Computed values

We ran DFT (r2SCAN) on Ti4PbSiC2 (space group P-6m2, #187) and found that its volume is 14.2 Å³ per atom. We ran DFT (r2SCAN) on BaMn2N2 (space group Pnma) and found that its shear modulus is 34 GPa and its Young's modulus is 91 GPa. When MnCo3Ga4 (space group I4/mmm) (double counting: fixed, bands: pbesol, kelvin: 600) is calculated with PBEsol+DMFT at 600 K with a fixed double counting, the magnetic ions' share of the states at the poorer edge of the gap by DMFT, taken as 0 if there is no gap or a wide band sets it is 0.00 %. We ran r²SCAN+rVV10 on CuGaGeP3 (space group P4/nmm) and found that its net moment is 0.00 μB per atom. When Mn2F5 (space group P-1, #2) is calculated with r²SCAN+U fit to orders, Monte Carlo, the Néel temperature by the fit to orders is 140 K. As measured, Mn2F5 (phase not stated) has a Néel temperature of 54 K (magnetic measurements). We ran DFT (r2SCAN) on CrAgGe2 (space group Amm2) and found that its density is 6.65 g/cm³, its energy above competing phases is 46 meV/atom, its cohesive energy is 3.49 eV/atom and its states at Fermi level is 0.18 per eV per atom. When Ni6FeO7 (space group P63/mmc) is calculated with r²SCAN+U (remark: not an altermagnet), the spin polarisation of a current along its best direction is 0.00 %, the largest altermagnetic splitting is 0.00 eV and the mean altermagnetic splitting is 0.000 eV. When BaGeO2 (space group Cmcm, #63) is calculated with DFT (r2SCAN), the energy of formation is -2.28 eV per atom.